Computed values

Compound, Symmetry, System, Functional, Remark, Result
monoclinic ZrO2, -, "substitutional C impurity at the O site neighboring a substitutional Hf impurity at the Zr site, charge +3, spin 1/2, on the O site with 3 Zr at a mean 2.09 Å, about C1 symmetry, nucleus: O with 1 C at 1.39 Å and 3 Zr at 2.21 to 2.63 Å, 1.39 Å from the atom with the most spin", DD-PBE0 on HSE06 geometries, -, isotropic ¹⁷O hyperfine coupling a -9.28 MHz; axial ¹⁷O hyperfine coupling b (A∥ = a + 2b) -14.8 MHz; quadrupole coupling eQVzz/h of ¹⁷O -7.75 MHz; net spin on the atom (in its Voronoi cell) 0.094 electrons
hafnon (HfSiO4), -, "substitutional Cu impurity at the Si site, dopant-favourable growth limit, (Δμ_Cu, Δμ_Si) = (-0.47, -7.1) eV with respect to the elements", r2SCAN with HSE06 band edges, not checked against measurements, formation energy with Fermi level at valence band top (charge +1) 3.17 eV; formation energy with Fermi level at valence band top (charge 0) 3.78 eV; formation energy with Fermi level at valence band top (charge -1) 5.48 eV; formation energy with Fermi level at valence band top (charge -2) 8.69 eV; formation energy with Fermi level in mid gap 1.45 eV
reaction Sc(MeCp)2* + H* → Sc(MeCp)* + MeCpH* on Sc/Si-terminated ScSi(010) (axes c < a < b), -, MeCpH: 1-methylcyclopentadiene, optB88-vdW//rev-vdW-DF2, this method puts whole depositions too far uphill, reaction energy (each species adsorbed separately) 1.87 eV
monoclinic Ga2O3, -, "substitutional Co impurity at the Ga site, octahedral Ga site, neutral charge state", HSE06 (partly with r2SCAN force constants) + T-matrix, not checked against measurements, "lowest resonant phonon-scattering frequency (sharp or broad, from the scattering phase shifts) 5.8 THz"
"thermal ALD of ZrSi2 on Si-terminated ZrSi2(021) (axes c < a < b) from Zr(N(CH3)2)3Cp, then Si2H6", -, "doses: 10 Pa for 2 s then 100 Pa for 10 s, with 5 s purges", a mean-field microkinetic model on r2SCAN+rVV10//rev-vdW-DF2 (worse than guessing on published processes), "this model missed its lab check; the model has no sink for the precursor's carbon, so any that stays limits growth; no growth of ZrSi2, with solid SiC favoured; that may be false, as this functional puts deposition too far uphill", net Si growth per cycle (200 °C) 0.00 atoms/nm²; net Zr growth per cycle (200 °C) 0.00 atoms/nm²; net Si growth per cycle (300 °C) 0.00 atoms/nm²; net Zr growth per cycle (300 °C) 0.00 atoms/nm²; net Si growth per cycle (400 °C) 0.00 atoms/nm²; net Zr growth per cycle (400 °C) 0.00 atoms/nm²
GaN, -, "substitutional Cd impurity at the Ga site neighboring a substitutional Si impurity at the Ga site, charge 0, atom: N with 1 Si at 1.73 Å, 2 Ga at 1.95 to 1.96 Å and 1 Cd at 2.23 Å, 1.7 Å from the defect", r2SCAN ΔSCF, such values missed their lab check, core-level N 1s binding-energy shift (relative to the perfect crystal) -0.08 eV; initial-state part of the N 1s shift (relative to the perfect crystal) -0.20 eV; final-state (screening) part of the N 1s shift (relative to the perfect crystal) 0.12 eV
ZnMgO2, "Pmc2_1, #26", "Ru interstitial, ordered alloy", DFT-HSE06, a lower state may be missing; this method missed its lab check on levels, zero phonon line (electron capture at charge +3) 2.76 eV; relaxation energy (electron capture at charge +3) 1.04 eV; emission peak if radiative (electron capture at charge +3) 1.72 eV; emission width at 300 K (electron capture at charge +3) 0.63 eV
Mo(110) (clean surface), -, "C atom (bonded to H, 2 C and Ru, and to Mo of the surface) of intact adsorbed (2,4-dimethylpentadienyl)(ethylcyclopentadienyl)ruthenium, adsorbed at a surface density of 0.89 × 10¹⁴ per cm²", RPBE ΔSCF on r2SCAN+rVV10 geometries, "not checked against measurements; partly dissociated, with a bond stretched by over 18%", "core-level C 1s binding-energy shift (relative to C bonded to H, 2 C and Ru in gaseous Ru(EtCp)(dmpd), 1.42, 1.43 and 2.20 Å from its heavy neighbours, after adding the adsorbate-free surface's work function) -0.52 eV"
gaseous Nb(iPr)Cl4⁺, -, "doublet, cation of: tetrachloro(isopropyl)niobium", ωB97X-D3(BJ), -, Hirshfeld charge on the Nb atom 0.80 e; Hirshfeld charge on the isopropyl ligand 0.24 e; Hirshfeld charge on each Cl atom -0.02 e; Hirshfeld spin population on the Nb atom 0.15; Hirshfeld spin population on the isopropyl ligand 0.74; Hirshfeld spin population on each Cl atom 0.04
hexagonal La2O3, -, "substitutional Al impurity at the La site neighboring the H interstitial, charge -1, atom: Al with 4 O at 1.78 to 1.82 Å, part of the defect", HSE06 ΔSCF on r2SCAN geometries, "such values missed their lab check, which had only other elements", core-level Al 2p binding-energy shift (relative to Al on La's site at charge 0) -0.11 eV
GaP (F-43m) with Zn on 1.56% of the Ga sites (3.9×10²⁰ cm⁻³), -, "periodic array of neutral dopants, at the undoped r2SCAN lattice, no spin-orbit coupling", DFT-r2SCAN, not checked against measurements, Fermi level below the valence band edge 0.134 eV; Fermi level below the conduction band edge 1.959 eV
amorphous As2Se3 with one added Co atom, -, "charge state +3, ground-state site in each structural model, averaged over models", DFT-r2SCAN, this method missed its lab check; a learned potential made the glass; charge or spin leaves the guest in some cells; the guest binds to a flaw of the glass in some cells, distance from Co to its nearest atom 2.35 Å
atomic I adsorbed on Al-terminated NiAl(100), -, -, detailed balance with unit sticking on optB88-vdW//rev-vdW-DF2, the same calculation in rev-vdW-DF2 missed its lab check on binding energies, log10 of the desorption rate constant in s⁻¹ (200 °C) -21.3; log10 of the desorption rate constant in s⁻¹ (300 °C) -15.2; log10 of the desorption rate constant in s⁻¹ (400 °C) -10.9
outward diffusion of N at the Al-terminated θ-CuAl2(001) surface, -, "the most weakly bound atom of an adsorbed layer of 5.5 N atoms/nm² (4 per cell), with the others left on the surface, from its most stable site 2.15 to 5 Å deep to that up to 2.15 Å deep", BEEF-vdW on rescaled rev-vdW-DF2 geometries, not checked against measurements, overall barrier (without zero-point energy) 1.05 eV
polar orthorhombic (Pca21) ZrO2 with Ce on 12.5% of the cation sites, -, "(001) film at 0% biaxial strain, one quasi-random Zr28Ce4O64 cell, uniform polarization reversal through the tetragonal structure", DFT-PBEsol, not checked against measurements, "switching barrier 23.6 meV per formula unit; energy of the reversed state relative to the start, with the dopants left in place 2.9 meV per formula unit; spontaneous polarization (half the charge switched along c) 47.9 μC/cm²"
the aqueous cleavage of the Si-C bond of Si(CH3)(OH)2-CH3 (a cluster model of a low-k organosilicate) by F⁻, -, "3 further explicit waters, etchant at 1 mol/L, associative path", DLPNO-CCSD(T)/CBS//B3LYP-D4 plus ωB97M-V/SMD solvation, this method missed its lab check; the change with temperature is unreliable, "log10 of the Eyring rate per bond in s⁻¹ (80 °C, 1 mol/L of etchant) -13.7"
P on Si's site with added H near the interface of pseudomorphic Si0.5Ge0.5 on Si(001), -, 3.4 Å from interface 1 on the Si side, HISS, one site in one model; a metastable level in HSE06; the passivant doesn't stay bonded at the defect; the same calculation in HSE06 missed its lab check, transition level above valence band of Si0.5Ge0.5 (+2/+1) 0.11 eV
"indium gallium oxide (amorphous, 1 In per 5 Ga)", -, "O atom (bonded to 1 In and 2 Ga; 2.85 Å from the defect) at interstitial H (charge -1; as a hydroxyl; nearest metals Ga at 2.5 Å, Ga at 2.6 Å, Ga at 2.8 Å, Ga at 3.0 Å and Ga at 3.2 Å)", DFT-r2SCAN, "such values missed their lab check; a learned potential made the glass; metals trap two of the electrons, and in HSE06 such forms are almost never as stable as charge +1; includes a lasting rearrangement of the glass", quadrupole coupling C_Q of ¹⁷O 5.11 MHz; field-gradient asymmetry η 0.59
α-cristobalite SiO2(101) with 4.9 single silanols per nm², -, "reaction O-Si(SiCl3)Cl2* + OH → O-Si(SiCl3)Cl(OH)* + Cl (ligand's substitution by a radical; following O-H* + Si2Cl6 → O-Si(SiCl3)Cl2* + HCl; the grafted Si is bonded to one O of the surface; SiCl3 = trichlorosilyl), 1.63 nm² cell", transition-state theory on RPBE//r2SCAN+rVV10, not checked against measurements; a barrierless path may exist, "log10 of the rate of crossing the barrier in s⁻¹ (from the gas at 1 Torr, per free site, 100 °C) 0.9; log10 of the rate of crossing the barrier in s⁻¹ (from the gas at 1 Torr, per free site, 200 °C) 1.3; log10 of the rate of crossing the barrier in s⁻¹ (from the gas at 1 Torr, per free site, 300 °C) 1.6; log10 of the rate of crossing the barrier in s⁻¹ (from the gas at 1 Torr, per free site, 400 °C) 1.8"
"amorphous multicomponent oxide with In, Ga and Zn cations in a mole ratio of 3:1:1", -, "Zn atom (bonded to 4 O; 2.37 Å from the defect) at interstitial H (charge -1; as a hydroxyl; nearest metals Zn at 2.4 Å, In at 2.6 Å, Ga at 2.6 Å, In at 2.7 Å and In at 2.9 Å)", DFT-r2SCAN, "such values missed their lab check; a learned potential made the glass; metals trap two of the electrons, and in HSE06 such forms are almost never as stable as charge +1; includes a lasting rearrangement of the glass", quadrupole coupling C_Q of ⁶⁷Zn 32.6 MHz; field-gradient asymmetry η 0.84
the gas-phase dissociation WO2H(OiPr) → W(O)H(OiPr) + O, -, -, CCSD(T)//ωB97X-D3(BJ), not checked against measurements; some of this molecule's thresholds have a large triples correction, bond dissociation energy at 0 K 7.47 eV
metathesis reaction Co(CH2CHCH2)(CO)3 + TiCl4 → CoCl(CO)3 + Ti(CH2CHCH2)Cl3 in the gas phase, -, -, ωB97M-V//ωB97X-D3(BJ), not checked against measurements, "transition-state enthalpy at 298 K (relative to the separated reactants, singlet path, step 2 of 2) 72.4 kJ/mol"
"H/Ru(0001) (1 ML, fcc hollow)", -, "N atom (in C8H22N2Si; bonded to 2 H, C and Si) of reacted SiH2(NHtBu)2 (turned into C8H23N2Si (with H from the slab, on Ru)), adsorbed at a surface density of 0.63 × 10¹⁴ per cm²", r2SCAN on r2SCAN+rVV10 geometries, other products may be lower, "Bader charge of N (ground state) -1.36 e; Bader charge of N (with the core hole, counting its charge) -1.33 e; adsorbate's gain of Bader electrons with the core hole (which overstates the charge transfer) 0.57"
monoclinic HfO2, P21/c, "S on O's site next to Ti on Hf's site, charge +4, at a 3-fold site of O, C1 symmetry, local vibrational mode: the 2nd highest of 2, mainly a stretch of O-S", DFT-r2SCAN, "its lab check passed, but had no case like this; may lie within the host's longitudinal optical band", harmonic wavenumber 859 cm-1; harmonic wavenumber (³⁴S in place of ³²S at the defect's S) 853 cm-1; harmonic wavenumber (¹⁸O in place of ¹⁶O at an O 1.60 Å from the defect's S) 831 cm-1